Calculated properties

When ScCoAl5 (P4/mmm, #123) is calculated with DFT (r2SCAN), the ρ is 3.55 g/cm3, the energy above the convex hull of competing phases is -4 meV atom⁻¹, the E_coh is 4.29 eV/atom and the total DOS at the Fermi energy is 0.30 per eV per atom.
When Zr3Pd4As4 (P-43m) is calculated with r2SCAN+rVV10, the ρ is 7.51 g/cm3, the energy above the convex hull of competing phases is 158 meV atom⁻¹ and the E_coh is 5.15 eV/atom.
When cadmium tetraiodomercurate (Pban, #50) is calculated with vdW-DF-cx, the ρ is 5.69 g/cm3 and the energy above the convex hull of competing phases is 15 meV atom⁻¹.
When Y3Th (Pm-3m, #221) is calculated with DFT (r2SCAN), the ρ is 6.31 g/cm3, the energy above the convex hull of competing phases is 76 meV atom⁻¹, the E_coh is 4.50 eV/atom and the total DOS at the Fermi energy is 1.28 per eV per atom.
We ran DFT (r2SCAN) on ZrGeSi (Cmcm, #63) and found that its ρ is 6.06 g/cm3, its energy above the convex hull of competing phases is 9 meV atom⁻¹, its E_coh is 5.39 eV/atom and its total DOS at the Fermi energy is 0.20 per eV per atom.
We ran DFT (r2SCAN) on Ca3YBC5 (Pm, #6) and found that its ρ is 3.17 g/cm3, its energy above the convex hull of competing phases is 21 meV atom⁻¹ and its E_coh is 5.81 eV/atom.
Experiment gives SrH2 (Pnma) a cohesive energy of 2.69 eV per atom. Experiment gives SrH2 (distorted PbCl2 type, Pnma) a density of 3.27 g/cm³. We ran r2SCAN+rVV10 on strontium hydride (Fm-3m, #225) and found that its ρ is 3.00 g/cm3, its energy above the convex hull of competing phases is 38 meV atom⁻¹ and its E_coh is 2.85 eV/atom.
We ran DFT (r2SCAN) on LiTi2NbIn2 (P4/mmm, #123) and found that its ρ is 6.37 g/cm3, its E_coh is 3.93 eV/atom and its total DOS at the Fermi energy is 0.742 per eV per atom.
When LiBiSe2 (Fd-3m) is calculated with r2SCAN+rVV10, the ρ is 6.49 g/cm3, the energy above the convex hull of competing phases is -20 meV atom⁻¹ and the E_coh is 3.22 eV/atom.
We ran r2SCAN+rVV10 on Li2Si6O13 (Aem2, #39) and found that its ρ is 2.47 g/cm3, its energy above the convex hull of competing phases is 22 meV atom⁻¹ and its E_coh is 6.24 eV/atom.
We ran r2SCAN+rVV10 on NaCdO(OH) (Cmcm) and found that its ρ is 5.01 g/cm3, its energy above the convex hull of competing phases is 57 meV atom⁻¹ and its E_coh is 3.45 eV/atom.
We ran r2SCAN+rVV10 on Li2Ge4Te5 (P-3m1, #164) and found that its ρ is 5.63 g/cm3 and its E_coh is 3.20 eV/atom.
We ran DFT (r2SCAN) on rubidium aluminate (Fd-3m, #227) and found that its ρ is 3.71 g/cm3, its energy above the convex hull of competing phases is 21 meV atom⁻¹ and its E_coh is 5.27 eV/atom.
When HfGe3 (Cmcm) is calculated with DFT (LDA), the ρ is 9.55 g/cm3 and the total DOS at the Fermi energy is 0.26 per eV per atom.
We ran DFT (r2SCAN) on SbAsO4 (I41/amd, #141) and found that its ρ is 5.31 g/cm3, its energy above the convex hull of competing phases is 141 meV atom⁻¹ and its E_coh is 4.05 eV/atom.
When KCd4P3 (R-3m, #166) is calculated with DFT (r2SCAN), the ρ is 4.92 g/cm3, the energy above the convex hull of competing phases is -32 meV atom⁻¹ and the E_coh is 2.22 eV/atom.
When Mg3GaN (Pm-3m, #221) is calculated with DFT (PBEsol), the ρ is 3.36 g/cm3 and the total DOS at the Fermi energy is 0.30 per eV per atom.
When ZnTe (F-43m) is measured, the density is 5.636 g/cm³ (300 K) and the cohesive energy is 109 kcal/mol, or 2.36 eV per atom (ZnS type, atomization enthalpy at 298 K, thermochemical cycle). When ZnTe (F-43m) is calculated with r2SCAN+rVV10, the ρ is 5.70 g/cm3, the energy above the convex hull of competing phases is -363 meV atom⁻¹ and the E_coh is 2.63 eV/atom.
We ran r2SCAN+rVV10 on Cu2ZnTiS4 (I-4, #82) and found that its ρ is 4.11 g/cm3, its energy above the convex hull of competing phases is 42 meV atom⁻¹ and its E_coh is 4.29 eV/atom.
When barium imide (I4mm, #107) is calculated with r2SCAN+rVV10, the ρ is 4.92 g/cm3, the energy above the convex hull of competing phases is -82 meV atom⁻¹ and the E_coh is 3.91 eV/atom.
When Ti2CSb2 (P-3m1, #164) is calculated with r2SCAN+rVV10, the ρ is 6.30 g/cm3, the energy above the convex hull of competing phases is 38 meV atom⁻¹, the E_coh is 5.26 eV/atom and the total DOS at the Fermi energy is 0.40 per eV per atom.
We ran DFT (r2SCAN) on KLi2CuF5 (Amm2, #38) and found that its ρ is 3.40 g/cm3, its energy above the convex hull of competing phases is 78 meV atom⁻¹ and its E_coh is 4.03 eV/atom.
We ran r2SCAN+U on Na2NiF4 (Pbam, #55) and found that its ρ is 3.65 g/cm3.
We ran r2SCAN+rVV10 on NbSe2Cl2 (C2/m) and found that its ρ is 4.57 g/cm3, its energy above the convex hull of competing phases is -8 meV atom⁻¹ and its E_coh is 4.12 eV/atom.